First-principles data

Task: estimate the MACE-MPA-0 (machine-learned potential) result for Na3AuO (sodium gold oxide) (Pm-3m, cubic).
Answer: lowest optical phonon at the zone centre (negative if imaginary) 68.95 cm⁻¹

Task: estimate the PBEsol result for aluminum nitride (R3m, rhombohedral) (at p = 7.5 GPa).
Answer: lowest optical phonon at the zone centre (negative if imaginary) 135.9 cm⁻¹, mean lattice thermal conductivity at 300 K 245.9 W/(m K), lattice thermal conductivity across the c axis at 300 K 270.6 W/(m K) and mean lattice thermal conductivity at 300 K with a single isotope of each element 246.2 W/(m K)
In the lab, AlN (P63mc) at ambient pressure shows a thermal conductivity of 170 W/(m K) (packaging ceramic). In the lab, AlN (phase not stated) at ambient pressure shows a thermal conductivity of 185 W/(m K) (ceramic, sintered with 5% YF3, yttrium aluminate second phase).

Task: estimate the PBEsol result for lanthanum aluminum germanide (I4_1md, tetragonal).
Answer: lowest optical phonon at the zone centre (negative if imaginary) 71.77 cm⁻¹

Q: What does PET-OMat-S (machine-learned potential) give for intermetallic MgYAu4 (F-43m, cubic)?
A: The lowest optical phonon at the zone centre (negative if imaginary) is -25.06 cm⁻¹.

Task: estimate the r2SCAN result for K2HgSnSSe3 (Cm, monoclinic).
Answer: lowest optical phonon at the zone centre (negative if imaginary) 36.95 cm⁻¹

Q: What does rVV10 give for SbNS2F6 (C2/m, monoclinic) (at p = 1 GPa)?
A: The lowest optical phonon at the zone centre (negative if imaginary) is 58.79 cm⁻¹.

Q: What does r2SCAN give for Ag2Te (P63/mmc)?
A: The lowest optical phonon at the zone centre (negative if imaginary) is 13.28 cm⁻¹.

Task: estimate the r2SCAN result for Ga4BAs5 (I-4m2, tetragonal).
Answer: lowest optical phonon at the zone centre (negative if imaginary) 64.94 cm⁻¹

Task: estimate the PET-OMAD-S (machine-learned potential) result for Sn3Ge4C (P3m1, trigonal) (uniaxial [0001] strain of +1%).
Answer: lowest optical phonon at the zone centre (negative if imaginary) 27.58 cm⁻¹

Task: estimate the r2SCAN result for Fr2NaGaCl5F (I4mm, tetragonal).
Answer: lowest optical phonon at the zone centre (negative if imaginary) 25.97 cm⁻¹, mean electronic relative permittivity 2.827, long-wavelength refractive index (mean over directions) 1.681 and birefringence (extraordinary less ordinary index) -0.022

Task: estimate the r²SCAN+D3(BJ) result for Ti2GeAsTe2 (P-4m2) (on the lattice of Ti2SiAsTe2).
Answer: lowest optical phonon at the zone centre (negative if imaginary) 71.11 cm⁻¹

Task: estimate the HSE06 result for intermetallic Sr2CdSn3 (Cm, monoclinic).
Answer: lowest optical phonon at the zone centre (negative if imaginary) 55.68 cm⁻¹